{"compound": "clean (101̄0) surface of GaN", "system": "F atom (bonded to B; one of 2 alike) of intact adsorbed BF3, surface coverage 1.01 nm⁻²", "method": "PBEsol ΔSCF on r2SCAN+rVV10 geometries", "remark": "its lab check passed, but had no case like this; partly dissociated, with a bond stretched by over 18%", "F 1s core-level binding energy (CLBE, from the surface's pre-adsorption vacuum level, aligned to one measured peak) [eV]": 690.49}
{"compound": "c-indium(III) oxide", "system": "pair made of an In vacancy defect and Sn at the In position, at In sites with 6 O neighbors (average 2.18 Å) and 6 O neighbors (average 2.19 Å), spin moment 2 μB in the +2 charge state and 1 μB in the +1 charge state", "method": "HSE06 + one-dimensional multiphonon theory", "remark": "the carrier changes its orbital on the way; other routes probably dominate; depends on where the coupling is taken; such values missed their lab check badly, and real capture can be far faster", "σn(T = 300 K) for direct multiphonon capture of an electron at a defect of charge +2 [cm²]": 3.2e-16, "σn(T = 150 K) for direct multiphonon capture of an electron at a defect of charge +2 [cm²]": 8.3e-17, "σn(T = 450 K) for direct multiphonon capture of an electron at a defect of charge +2 [cm²]": 8.4e-16, "electron capture coefficient Cn at 300 K by direct multiphonon capture, initial charge state +2 [cm³/s]": 8e-09, "local Arrhenius activation energy of the electron-capture cross-section σn at about 300 K, trap charge +2 before capture [eV]": 0.06}